Calculated properties

According to DD-PBE0 on HSE06 geometries, the F-Mg pair (FO–MgTi) in tetragonal SrTiO3 (charge 0, spin 1/2, on the O site with 4 Sr and 2 Ti at a mean 2.49 Å, about C1 symmetry, nucleus: Sr with 11 O at 2.61 to 2.92 Å and 1 F at 2.97 Å, 2.72 Å from the atom with the most spin) (remark: this charge is never the stable one; some of the distortion may be the host's own) has a CQ(⁸⁷Sr) of -11.6 MHz and a N↑ − N↓ in the atom's Voronoi cell of -0.002 electrons.
At the binary-encounter-Bethe (BEB) theory on G0W0 levels//ωB97X-D3(BJ) level, gaseous Co(EtCp)F (name: (ethylcyclopentadienyl)fluorocobalt) (remark: not checked against measurements) shows a maximum total electron-impact ionization cross section of 21.2 Å² and a peak position of the electron-impact ionization cross section of 86 eV.
According to PBEsol ΔSCF on r2SCAN+rVV10 geometries, a surface Ir atom (bonded to 9 Ir, and to N of the adsorbate; 0.1 Å above the adsorbate-free surface's top heavy atom) beside the adsorbed product of the step NMe2* → MeN=CH2* + H* (earlier: NMe2 is adsorbed alone) on clean Ir(111) surface (coverage 0.98 per nm²) (remark: its lab check passed, but had no case like this; the product may have lower forms) has an Ir 4f7/2 BE (vs. EF, one-point calibration to experiment) of 60.70 eV and a XPS chemical shift of Ir 4f7/2 from the substrate component of -0.10 eV.
According to HSE06 hybrid DFT, a substitutional Pd impurity at the Al site (PdAl) in sapphire (Al2O3) (charge -1, spin 1, about C3 symmetry, nucleus: Al with 6 O at 1.81 to 1.99 Å, 3.56 Å from the atom with the most spin, mean of 3 alike) has a ²⁷Al nuclear quadrupole coupling constant (NQCC) of -4.34 MHz, an asymmetry parameter η of 0.57, a N↑ − N↓ in the atom's Voronoi cell of 0.002 electrons, a p-orbital spin population in the atom's PAW sphere of 0.001 electrons and a Nd↑ − Nd↓ in the atom's PAW sphere of 0.001 electrons.
According to r2SCAN meta-GGA, a Zn atom (bonded to 5 O; 3.64 Å from the defect) at an O vacancy (charge 0; the missing O was bonded to 3 In; nearest metals In at 1.8 Å, In at 2.0 Å, In at 2.5 Å, Zn at 3.4 Å and Ga at 3.5 Å) in amorphous mixed oxide of indium, gallium and zinc in the atomic proportions 2:3:1 (remark: such values missed their lab check; a learned potential made the glass) has a zinc-67 quadrupolar coupling C_Q of 9.0 MHz and an electric field gradient asymmetry parameter of 0.84.
According to PBEsol on r2SCAN geometries, an extra Sn atom in amorphous HfO2 (charge 0, mean over cells' lowest sites) (remark: not checked against measurements; a learned potential made the glass; the glass settled further in some cells) has a solution energy referenced to bulk Sn of 2.10 eV and an insertion energy relative to an isolated Sn atom of -1.47 eV.
At the r2SCAN ΔSCF on r2SCAN+rVV10 geometries level, a surface Zr atom (bonded to 6 O, and to F of the adsorbate; 1.4 Å below the adsorbate-free surface's top heavy atom; one of 2 alike) beside intact adsorbed SiF4 on bare monoclinic ZrO2(-111) (coverage 0.75 per nm²) (remark: its lab check passed, but had no case like this; its calibration, in a metal, may not carry over; at best metastable, as a reacted form is lower; less sure for a transition metal in a compound) shows a Zr 3d5/2 core-level binding energy (CLBE, from the surface's pre-adsorption vacuum level, aligned to one measured peak) of 186.91 eV.
At the r2SCAN meta-GGA level, a Ga atom (bonded to 4 O; 3.99 Å from the defect) at an O vacancy holding one H (charge +1; as H on metal; the missing O was bonded to 2 Ga and 1 Zn; nearest metals Ga at 1.7 Å, Zn at 2.1 Å, Ga at 2.4 Å, Zn at 3.5 Å and Zn at 3.6 Å) in amorphous mixed oxide of indium, gallium and zinc in the atomic proportions 1:1:2 (remark: such values missed their lab check; a learned potential made the glass; the sign means little, as η is near 1) shows a ⁷¹Ga QCC (C_Q) of 8.1 MHz and an electric field gradient asymmetry parameter of 0.96.
At the HSE06 on r2SCAN geometries level, a Ga atom (bonded to 4 O; 3.12 Å from the defect) at interstitial H (charge -1; as a hydroxyl; nearest metals Zn at 2.4 Å, Zn at 2.4 Å, Zn at 2.5 Å, Ga at 2.6 Å and Zn at 2.8 Å) in amorphous Ga-Zn oxide (Ga:Zn = 1:5) (remark: such values missed their lab check; a learned potential made the glass; metals trap two of the electrons, and in HSE06 such forms are almost never as stable as charge +1) shows a ⁷¹Ga QCC (C_Q) of -12.5 MHz.
At the HSE06 on r2SCAN geometries level, an O atom (bonded to 4 In; 3.49 Å from the defect) at an O vacancy holding one H (charge +1; as H on metal; the missing O was bonded to 3 In; nearest metals In at 2.0 Å, In at 2.3 Å, In at 2.3 Å, Zn at 3.0 Å and In at 3.4 Å) in amorphous indium-zinc oxide (5:1 In:Zn) (remark: such values missed their lab check; a learned potential made the glass) shows a nuclear quadrupole coupling constant C_Q of ¹⁷O of 2.70 MHz.
According to rev-vdW-DF2, substitutional O at a top-layer Si site of the Si-terminated ZrSi2(021) surface (axes c < a < b, O relaxes off the site) has a shortest O–Zr distance of 2.19 angstrom.
At the harmonic transition-state theory on optB88-vdW//rev-vdW-DF2 level, Hf(NH)F2(ads) → Hf(NH)F(ads) + F(ads) on HfN(100) with mixed Hf/N termination (remark: the same calculation in rev-vdW-DF2 missed its lab check on barriers) shows a log10 of the forward rate constant in s⁻¹ at 200 °C of 3.2, a log10 of the forward rate constant in s⁻¹ at 300 °C of 4.8, a log10 of the forward rate constant in s⁻¹ at 400 °C of 5.9 and a common logarithm of the rate constant of the back reaction in s⁻¹ per site, at 300 °C and unit coverages of 5.0.